First-principles data

Within PBEsol, a (100) film of YTe2 (about 11 Å thick) is found to have a lattice parameter a of 4.382 Å, a b-axis lattice constant of 8.754 Å, an average nearest-neighbour interatomic distance of 3.065 Å and a thickness between the outermost atoms of 9.666 Å.